crystal & symmetry & case & theory & remark & result \\
\hline
Sr5Ge2Si & I4/mcm & neutral Ge vacancy, 32-atom cell & DFT (r2SCAN) & - & maximum atomic displacement in the host lattice 0.228 Å \\
LiTiTe2 & P-3m1 & (10-10) surface, 10.1 Å film & DFT (r2SCAN) & - & surface energy per unit area 0.40 J m⁻² \\
TiNbMo$_{2}$Al$_{12}$ & I4/mmm, no. 139 & - & mBEEF & - & N(E) within ~0.4 eV of E$_{F}$ 0.347 states/eV per atom \\
LaCoBC & P4/nmm & (100) surface, 9.3 Å film & DFT-PBEsol & - & magnetic moment 0.09 Bohr magnetons per atom \\
SrInP & - & film, in (100) orientation,, ~7 Å thick, indexed on the ordered crystal's axes, outermost Sr replaced by Ba & DFT-PBEsol & - & calculated bandgap energy 0.00 eV \\
CaWO4 & I41/amd & (100) surface, 7.4 Å film & DFT (r2SCAN) & - & surface energy per unit area 0.42 J m⁻² \\
In5AlAs3Sb3 & Amm2 & (010) surface, 8.6 Å film & DFT-PBEsol & doubtful: the cells may differ in a second way, such as a distortion that only some of them made, so their differences needn't come from the stated change & surface energy per unit area 0.43 J m⁻² \\
SnInS$_{2}$Br & P2$_{1}$/m, no. 11 & two-dimensional structure, 2-layer & hybrid DFT (HSE06) & - & IP 6.66 eV \\
Co$_{2}$In$_{3}$ & P$\bar{3}$m1, no. 164 & - & hybrid DFT (HSE06) & - & magnetic moment 0.63 Bohr magnetons per atom \\
Ti$_{12}$AgZn$_{3}$ & P4/mmm, no. 123 & - & DFT-PBEsol & - & N(E) within ~0.4 eV of E$_{F}$ 1.296 states/eV per atom \\
Ge₆SSeTe₄ & Pm, no. 6 & Cu atom occupying a Ge lattice site (next to 1 S and 5 Te), 1/24 substitution & hybrid DFT (HSE06) & - & calculated electronic gap between occupied and empty levels 0.000 eV \\
Fe$_{3}$Si & P6$_{3}$/mmc, no. 194 & - & PBEsol+DMFT & - & largest long-lived d-shell local moment in the paramagnetic state 0.973 μB; max. instantaneous d moment 1.955 μB; m*/m$_{band}$ 2.455 \\
Ca2Cu3O5 & Cmmm & (100) surface, 3.8 Å film & DFT (r2SCAN) & - & surface energy per unit area 1.27 J m⁻² \\
MgAl$_{2}$O$_{4}$ spinel & - & titanium substitutional on magnesium, 1 out of 8 & DFT (r2SCAN) & - & lattice parameter a 8.109 Å; average distance from the dopant site to its 4 nearest neighbors 2.027 Å; ΔV$_{atom}$/V$_{atom}$ 0.896 % \\
In$_{6}$ReO$_{12}$ & R$\bar{3}$, no. 148 & - & revM06 & doubtful & calculated largest energy gap near the Fermi level 3.285 eV \\
BaHfAs$_{2}$ & R$\bar{3}$m, no. 166 & - & r²SCAN+SOC & - & N(E) within ~0.4 eV of E$_{F}$ 0.149 states/eV per atom \\
ordered Hf$_{0.5}$Zr$_{0.5}$S$_{1.25}$Te$_{0.75}$ & P1, no. 1 & neutral tellurium antisite on the sulfur site (site 4 of 5), supercell of 24 atoms & DFT (LDA) & - & N(E) within ~0.4 eV of E$_{F}$ 0.217 states/eV per atom \\
Hf$_{4}$IrAu & P4/mmm, no. 123 & (110) slab, 6.8 Å thick film & DFT (LDA) & - & N(E) within ~0.2 eV of E$_{F}$ 1.058 states/eV per atom \\
InAl4PSb4 & I-4 & (100) surface, 9.6 Å film & WC & - & EA 4.27 eV \\
TiTaCu & P4/nmm, no. 129 & - & MACE-MPA-0 (machine-learned potential) & - & ΔE$_{f}$ -0.08 eV atom⁻¹ \\
YNb2O6 & C2/m & - & DFT-PBEsol & - & bulk modulus 134 GPa \\
Ca$_{6}$TiO$_{8}$ & Fm$\bar{3}$m, no. 225 & nitrogen substitutional on oxygen (5-fold site), 6.25% N doping & hybrid DFT (HSE06) & doubtful: the cells may be in different spin or electronic states, so their differences needn't come from the stated change & calculated largest energy gap near the Fermi level 2.338 eV; calculated electronic gap between occupied and empty levels 1.609 eV \\
Sc$_{4}$Ir$_{7}$Ge$_{6}$ & Im$\bar{3}$m, no. 229 & gallium substitutional on germanium, 1 out of 12 & DFT (r2SCAN) & - & lattice parameter a 8.146 Å; average distance from the dopant site to its 5 nearest neighbors 2.579 Å; ΔV$_{atom}$/V$_{atom}$ -0.003 % \\
Y$_{3}$Te$_{2}$Se & I4/mmm, no. 139 & (110) slab, 11.8 Å thick film & TASK & - & N(E) within ~0.2 eV of E$_{F}$ 0.363 states/eV per atom \\